1. Rb4Al3In3 (Imm2): r2SCAN meta-GGA (remark: doubtful: the cell and its end members may not have kept one structure) energy of mixing from Rb2In3 and Rb2Al3 in the I4/mmm structure 46.86 meV/atom